DFT results

## Ag<sub>2</sub>BaO<sub>4</sub> (I4<sub>1</sub>/a)
r2SCAN results
rigidity modulus: 31 GPa
Young's modulus: 83 GPa

## LiAlS2 (R-3m)
r²SCAN+rVV10 results
rigidity modulus: 52 GPa
Young's modulus: 124 GPa

## CaMgAsO<sub>5</sub>H (P2<sub>1</sub>2<sub>1</sub>2<sub>1</sub>)
r2SCAN results
rigidity modulus: 57 GPa
Young's modulus: 142 GPa

## AlAuSr (P-6m2)
r2SCAN results
rigidity modulus: 19 GPa
Young's modulus: 51 GPa

## Mg17AlTe18 (P2/m)
r2SCAN results
rigidity modulus: 12 GPa
Young's modulus: 32 GPa

## AlZr3N2 (P63/mmc)
r2SCAN results
rigidity modulus: 123 GPa
Young's modulus: 300 GPa

## PaGaSe<sub>4</sub> (P4/nbm)
r2SCAN results
rigidity modulus: 14 GPa
Young's modulus: 34 GPa

## CrSc<sub>3</sub>C<sub>3</sub> (Cmcm)
r2SCAN results
rigidity modulus: 84 GPa
Young's modulus: 212 GPa

## Os<sub>2</sub>Ni<sub>37</sub>O<sub>40</sub> (P1)
r²SCAN+U results
rigidity modulus: 99 GPa
Young's modulus: 257 GPa

## ordered In<sub>0.5</sub>Ga<sub>0.5</sub>As (Pmn2<sub>1</sub>)
r²SCAN+rVV10 results
rigidity modulus: 36 GPa
Young's modulus: 92 GPa

## VCu<sub>2</sub>CsSe<sub>4</sub> (Ama2)
r2SCAN results
rigidity modulus: 10 GPa
Young's modulus: 25 GPa

## CdHgPt (P-62m)
r2SCAN results
rigidity modulus: 24 GPa
Young's modulus: 68 GPa